- loss of one F atom from adsorbed BHF to the W(110) surface, leaving BH* and F*: rev-vdW-DF2 stretched B-F bond length in the TS geometry (bond breaking) 1.92 Å, abs(ν_imag) at the TS, rigid slab 355 1/cm, transition-state net Bader charge of the adsorbate -1.07 e, zero-point vibrational energy correction to the forward reaction barrier -0.03 eV
- loss of one F atom from adsorbed BH2F to the Mo(321) surface, leaving BH2* and F*: rev-vdW-DF2 stretched B-F bond length in the TS geometry (bond breaking) 1.88 Å, abs(ν_imag) at the TS, rigid slab 309 1/cm, transition-state net Bader charge of the adsorbate -1.07 e, zero-point vibrational energy correction to the forward reaction barrier -0.04 eV
- loss of one F atom from adsorbed BHF to the Ir(211) surface, leaving BH* and F*: rev-vdW-DF2 stretched B-F bond length in the TS geometry (bond breaking) 2.09 Å, abs(ν_imag) at the TS, rigid slab 276 1/cm, transition-state net Bader charge of the adsorbate -0.15 e, zero-point vibrational energy correction to the forward reaction barrier -0.02 eV